Calculations on B₃P₂N (Cmc2₁) with DFT-LDA (remark: doubtful: it includes the strain energy of another functional's geometry) yield a formation energy of -0.43 eV/atom.
Calculations on Sc3InAlN5 (R3m) with MACE-MPA-0 (machine-learned potential) yield a formation energy of -1.31 eV/atom.
With DFT (PBE), we obtain for Cd₄S₂SeTe (Cmmm) a formation energy of -0.40 eV/atom.
With PET-MAD-S 1.6+D3(BJ) (machine-learned potential), we obtain for the In-Al-Bi compound InAl₂Bi₃ (I4̄m2) a formation energy of 0.01 eV/atom.
Calculations on Pt₄Ge₃Si₃ (Pm) with DFT (PBE) (remark: doubtful: it includes the strain energy of another functional's geometry) yield a formation energy of -0.46 eV/atom.
Calculations on TaNbP₂O₁₀ (Pm) with DFT (r2SCAN) yield a formation energy of -2.33 eV/atom.
With DFT (PBE), we obtain for manganese copper antimonide (Mn₅CuSb₂) (I4/mcm) a formation energy of 0.19 eV/atom.
Calculations on NaCu2Br3 (Cmcm) with MACE-MPA-0 (machine-learned potential) yield a formation energy of -0.78 eV/atom.
With PET-OMAD-S+D3(BJ) (machine-learned potential), we obtain for Bi₂TeSe (P3m1) a formation energy of -0.25 eV/atom.
With MACE-MPA-0 (machine-learned potential), we obtain for B₂AlP₂Sb (P3m1) a formation energy of -0.01 eV/atom.
Calculations on PdNiGe2 (Pmn21) with SevenNet-0 (machine-learned potential) yield a formation energy of -0.35 eV/atom.
Calculations on rubidium thallium tin fluoride (RbTlSnF₆) (P3m1) with MS2 (remark: doubtful: it includes the strain energy of another functional's geometry) yield a formation energy of -2.42 eV/atom.
Calculations on barium zirconium titanium oxide (Ba₂ZrTiO₆) (P4mm) with DFT (PBE) (remark: doubtful: it includes the strain energy of another functional's geometry) yield a formation energy of -3.17 eV/atom.
With DFT (PBEsol), we obtain for Sn₂HfSiO₈ (Cmm2) a formation energy of -2.36 eV/atom.
With DFT (r2SCAN), we obtain for BiSbTe3 (Immm) a formation energy of -0.02 eV/atom.
Calculations on Ni₂GeSi (P2₁) with rev-vdW-DF2 (remark: doubtful: it includes the strain energy of another functional's geometry) yield a formation energy of -0.27 eV/atom.